C15 NbCo₂ (Fd-3m, no. 227), +2% strain applied along the [111] axis by hybrid DFT (HSE06) → calculated bandgap energy 0.00 eV [measured: unstrained NbCo2 (MgCu2 type, Fd-3m): band gap 0 eV (a metal, no gap)]
Cd₄Zn₂SSe₅ (P3m1, no. 156) by Stillinger-Weber (force field) → VRH shear modulus G 32.73 GPa, E_Hill 83.21 GPa, C11 110.7 GPa, C12 40.32 GPa, C13 34.31 GPa, C33 106.3 GPa